DFT results

Task: estimate the HSE06-D3(BJ)//r2SCAN+rVV10 result for the reaction O-H* + HfCl4 → O-HfCl3* + HCl at a full inhibitor layer of ethanethiol (bound by EtSH + OH* → C2H5S* + H2O; 3.3 per nm²) on amorphous HfO2 with 6.7 OH/nm² (1.19 nm² supercell) (remark: not checked against measurements; from a constrained structure, not a true saddle; one patch of a glass that a learned potential made).
Answer: transition-state energy (relative to the separated reactants) -0.95 eV, activation barrier (from the adsorbed state) 0.71 eV and shift of the transition-state energy by the inhibitor (inhibited less uninhibited surface, each at its best site) 0.82 eV

Q: What does ωB97X-D3(BJ) give for gaseous RuF2⁻ (quartet, anion of: ruthenium difluoride)?
A: The harmonic wavenumber (mode 1 of 4 in ascending order) is 139 cm-1, the harmonic wavenumber (mode 2 of 4 in ascending order) is 141 cm-1, the harmonic wavenumber (mode 3 of 4 in ascending order) is 481 cm-1 and the harmonic wavenumber (mode 4 of 4 in ascending order) is 553 cm-1.

Task: estimate the r2SCAN+rVV10 result for a C atom (in C3H8Si; bonded to 2 H and Si) of the adsorbed product of the step O-SiMe3* + H → O-SiMe2(CH2)* + H2 (earlier: SiMe3(NMe2) binds at O-H and loses NMe2 as HNMe2) on (101)-oriented α-cristobalite SiO2 with a single-silanol surface concentration of 4.9 × 10¹⁴ cm⁻² (0.61 nm⁻² coverage) (remark: the product may have lower forms).
Answer: bond length C-H 1.09 Å, bond length C-Si 1.85 Å and height above the adsorbate-free surface's top heavy atom 2.0 Å

Q: What does RPBE//rev-vdW-DF2 give for the reaction Co(iPr-amd)2* → Co(CH3CH(CH3)NC(CH3)NC(CH3)CH3)(iPr-amd)* + H* on Co/Si-terminated CoSi(100) (iPr-amd: N,N'-diisopropylacetamidinate) (remark: close to its periodic image, so may depend on the cell's size; may be bound too weakly, as this method favours another spin)?
A: The activation barrier from the adsorbed reactant is 0.84 eV.

Q: What does HSE06 hybrid DFT give for a Si atom (bonded to 1 N at 1.72 Å and 3 Si at 2.34 to 2.42 Å; bonded to the added N; 0.7 Å into the Si from the interface) at a Si dangling bond (backed by three Si, a model of the Pb1 centre) with added NH2 (charge 0; 0.6 Å into the amorphous SiO2 from the interface) in a stack of SiO2 on (001) silicon (remark: one small model of the interface)?
A: The intrinsic-atomic-orbital (IAO) charge of Si (ground state) is 0.39 e.

Q: What does r2SCAN meta-GGA give for a Pt-on-Si substitution (Pt_Si) in Ni2Si (space group Pnma)?
A: The relaxation volume (192-site supercell) is 6.8 Å³, the distance from the defect atom to the nearest Ni atom is 2.44 Å, the displacement of the Pt defect atom from the center of its site is 0.13 Å and the Bader charge of the Pt defect atom is -0.69 e.

Q: What does RPBE//rev-vdW-DF2 give for the CH3CHC adsorbate on the Al/Co-terminated CoAl(110) facet (remark: the same calculation in rev-vdW-DF2 missed its lab check)?
A: The formation energy (against CH4(g) and H2(g)) is 3.14 eV.

Q: What does rev-vdW-DF2 give for Ti(NH)Cl2(a) → Ti(NH)Cl(a) + Cl(a) on TiN(100)-N/Ti?
A: The Ti-Cl distance in the transition state (breaking bond) is 3.51 Å, the magnitude of the transition state's imaginary frequency (rigid slab) is 64 cm-1, the net Bader charge on the adsorbate in the transition state is -0.85 e and the zero-point correction to the forward barrier is -0.01 eV.

Task: estimate the r2SCAN+rVV10 result for Mg (space group P6_3/mmc).
Answer: cohesive energy 1.82 eV/atom
Experiment gives Mg (hexagonal, P63/mmc) a cohesive energy of 1.51 eV per atom.

Q: What does optB88-vdW//r2SCAN+rVV10 give for a full inhibitor layer of N,N-dimethylaniline (bound by PhNMe2 → C8H10N* + ½ H2) on bare Cu(111) (1.48 nm² cell, 2.0 molecules per nm²) (remark: r2SCAN+rVV10 missed its lab check on layers' densities and losses; the full layer is unfavourable at 200 °C and 100 Pa; this layer may not form)?
A: The mean reaction energy per molecule is -0.24 eV and the reaction energy of putting back the most weakly held molecule is -0.36 eV.

Task: estimate the a collision-limit estimate on r2SCAN-D4//PBE0-D3(BJ) result for the gas-phase reaction LaCl2(OtBu) → LaCl2 + OtBu (remark: not checked against measurements).
Answer: log10 of an upper bound on the high-pressure rate constant in s⁻¹ (200 °C) -34.1, log10 of an upper bound on the high-pressure rate constant in s⁻¹ (300 °C) -24.8 and log10 of an upper bound on the high-pressure rate constant in s⁻¹ (400 °C) -18.3

Q: What does DD-PBE0 on HSE06 geometries give for the O vacancy (V_O) in cubic O3Y2 (space group Ia-3) (charge -1, spin 1/2, about C1 symmetry, nucleus: Y with 6 O at 2.24 to 2.38 Å, 3.9 Å from the atom with the most spin)?
A: The net spin on the atom (in its Voronoi cell) is 0.088 electrons.

Task: estimate the rev-vdW-DF2 result for the reaction Al(CH3CH(CH2)CH3)2Cl* → Al(CH3CH(CH2)CH3)Cl* + CH3CH(CH2)CH3* on Al-terminated Al3Ti(110) (remark: the saddle has no imaginary mode on a rigid slab).
Answer: Al-C distance in the transition state (breaking bond) 2.33 Å, net Bader charge on the adsorbate in the transition state -1.00 e and zero-point correction to the forward barrier 0.01 eV

Task: estimate the r2SCAN meta-GGA result for an Rh atom inserted into amorphous Pd80Si20 (inserted into the largest voids, then relaxed, average over sites) (remark: a learned potential made the glass).
Answer: Bader charge of Rh (at the easiest hop's saddle) -0.44 e, Bader volume of Rh (at the easiest hop's saddle) 16.5 Å³, magnetic moment of Rh (at the easiest hop's saddle) 0.0 μB and distance from Rh to its nearest atom (at the easiest hop's saddle) 2.31 Å

Q: What does PBE0-D3(BJ)//ωB97X-D3(BJ) give for gaseous Ir(CO)2 (name: dicarbonyliridium) (remark: not checked against measurements; includes a large, rough spin-orbit shift)?
A: The vertical electron affinity is 1.23 eV.

Q: What does DD-PBE0 on HSE06 geometries give for N on the Ga site (N_Ga) in wurtzite GaN (charge +1, spin 1/2, about C3v symmetry, nucleus: Ga with 4 N at 1.95 to 1.97 Å, 5.57 Å from the atom with the most spin)?
A: The quadrupole coupling eQVzz/h of ⁶⁹Ga is 6.15 MHz and the net spin on the atom (in its Voronoi cell) is 0.000 electrons.